HSE06 predicts that a neutral In vacancy in monoclinic AuAg6In2 (C2/m) (pure-element reservoirs, 36-atom supercell) (remark: doubtful: it includes the strain energy of another functional's geometry) has a defect formation energy of 1.2 eV.
PBEsol gives a neutral Al-on-Si antisite defect in Mg3Al2Si3O12 garnet (pure-element reservoirs, 80-atom supercell) a defect formation energy of 2.7 eV.
LDA predicts that a neutral In-on-Al antisite defect (site 2 of 3) in monoclinic In3GaAl3P7 (Cm) (pure-element reservoirs, 42-atom supercell) (remark: doubtful: it includes the strain energy of another functional's geometry) has a defect formation energy of 0.6 eV.
PBEsol gives a neutral Sr vacancy in cubic perovskite strontium nickelate (pure-element reservoirs, 40-atom supercell) (remark: doubtful) a defect formation energy of 8.4 eV.
rev-vdW-DF2 predicts that a neutral Cd vacancy (site 1 of 5) in Pb2Cd5Te7 (P1) (28-atom cell, from the pure elements) (remark: doubtful: it includes the strain energy of another functional's geometry) has a defect formation energy of 1.4 eV.
vdW-DF-C09 gives a neutral Al vacancy (next to 2 Al and 3 Ni) in Y3NiAl3 (P-1) (28-atom cell, from the pure elements) (remark: doubtful: it includes the strain energy of another functional's geometry) a defect formation energy of 2.3 eV.
PBEsol gives a neutral Ti-on-Pd antisite in Ti2PdAl8 (P4/mmm) (44-atom cell, from the pure elements) (remark: doubtful) a defect formation energy of 2.8 eV.
r2SCAN predicts that a neutral O interstitial defect in tetragonal Pd5Sn7 (I4mm) (36-atom simulation cell, Sn-rich chemical potentials) has a defect formation energy of -1.5 eV.
PBEsol gives a neutral N vacancy (site 3 of 4) in tetragonal Zr8CN7 (P4/mmm) (pure-element reservoirs, 32-atom supercell) a defect formation energy of 3.6 eV.
PBEsol predicts that a neutral Tl vacancy in cubic LiScTl2F6 (Fm-3m) (pure-element reservoirs, 40-atom supercell) has a defect formation energy of 2.9 eV.
r2SCAN gives a neutral Sc-on-Sn antisite defect in hexagonal Sc10Sn3Sb3 (P-62m) (pure-element reservoirs, 32-atom supercell) a defect formation energy of 3.2 eV.
SevenNet-0 (machine-learned potential) gives a neutral Fe vacancy in Fe12PtPd3 (Im-3m) (32-atom cell, from the pure elements) a defect formation energy of 1.2 eV.
HSE06 gives a neutral Nb-on-Mo antisite in Nb6MoSn (Pm-3) (32-atom cell, from the pure elements) (remark: doubtful: it includes the strain energy of another functional's geometry) a defect formation energy of -0.1 eV.
HSE06 predicts that a neutral Cu-on-P antisite in K2CuP (Cmcm) (32-atom cell, from the pure elements) (remark: doubtful: it includes the strain energy of another functional's geometry) has a defect formation energy of 4.0 eV.
revTPSS gives a neutral C-on-B antisite in CaPt2B2C (I4/mmm) (30-atom cell, from the pure elements) (remark: doubtful: it includes the strain energy of another functional's geometry) a defect formation energy of 2.0 eV.
rev-vdW-DF2 gives a neutral Cu-on-Pt antisite defect in monoclinic WPt4Cu3 (C2/m) (pure-element reservoirs, 32-atom supercell) (remark: doubtful: it includes the strain energy of another functional's geometry) a defect formation energy of 0.7 eV.